Relaxed structures from a DFT study of the etch step (*Si)2(*SiF)GeF + HF(g) → (*Si)2GeF2 + *SiHF (HF breaking the Ge-Si dimer bond; Ge in place of the reacting Si atom) on Si(100)-(2×1), with one F on each dimer atom

They can include metastable forms and reference structures, such as a clean host or a free molecule. Learned potentials proposed many of the starting structures, and made any amorphous part.

A slab (F9GeH17Si55), relaxed in r2SCAN+rVV10 with the first 32 atoms held:
82
Lattice="10.8715 0 0 0 10.8715 0 0 0 25" pbc="T T F"
H 0.806 0.806 6.004
H 6.24 0.804 6
H 1.912 1.912 6.004
H 7.35 1.914 6
H 3.523 3.523 6.004
H 8.957 3.522 6
H 4.63 4.63 6.004
H 10.068 4.632 6
H 0.804 6.24 6
H 6.241 6.241 6.004
H 1.914 7.35 6
H 7.348 7.348 6.004
H 3.522 8.957 6
H 8.959 8.959 6.004
H 4.632 10.068 6
H 10.066 10.066 6.004
Si 0 0 6.927
Si 5.436 0 6.927
Si 2.718 2.718 6.927
Si 8.154 2.718 6.927
Si 0 5.436 6.927
Si 5.436 5.436 6.927
Si 2.718 8.154 6.927
Si 8.154 8.154 6.927
Si 4.077 1.359 8.286
Si 9.513 1.359 8.286
Si 1.359 4.077 8.286
Si 6.795 4.077 8.286
Si 4.077 6.795 8.286
Si 9.513 6.795 8.286
Si 1.359 9.513 8.286
Si 6.795 9.513 8.286
Si 8.134 0.019 9.645
Si 5.455 2.7 9.644
Si 10.852 2.739 9.643
Si 8.172 5.417 9.64
Si 2.698 5.455 9.644
Si 0.019 8.135 9.644
Si 5.418 8.171 9.644
Si 2.738 10.849 9.637
Si 1.358 1.351 10.923
Si 4.075 4.078 10.934
Si 6.8 6.795 10.935
Si 9.51 9.509 10.935
Si 6.796 1.362 11.069
Si 9.512 4.083 11.065
Si 1.356 6.792 11.069
Si 4.077 9.514 11.064
Si 2.712 2.709 12.249
Si 10.869 0.002 12.257
Si 5.437 5.439 12.262
Si 8.163 8.145 12.272
Si 5.437 -0.001 12.457
Si 8.156 2.725 12.46
Si 10.859 5.444 12.464
Si 2.711 8.163 12.453
Si 9.566 1.308 13.728
Si 4.019 1.408 13.723
Si 1.373 3.99 13.701
Si 6.751 4.143 13.735
Si 4.157 6.786 13.718
Si 6.856 9.464 13.723
Si 1.298 9.571 13.726
Si 9.466 6.854 13.761
Si 2.215 0.498 14.931
Si 0.499 2.202 14.942
Si 4.98 3.175 14.942
Ge 3.235 4.909 14.873
Si 5.955 7.67 14.942
Si 10.37 8.673 14.949
Si 8.654 10.378 14.928
Si 7.656 5.946 14.956
F 0.18 5.539 15.984
F 2.611 0.106 16.432
F 5.358 2.785 16.445
H 1.022 5.527 16.415
F 5.55 8.06 16.441
F 8.255 10.774 16.428
F 0.134 2.569 16.455
F 2.664 5.356 16.513
F 7.993 5.551 16.467
F 10.766 8.366 16.468
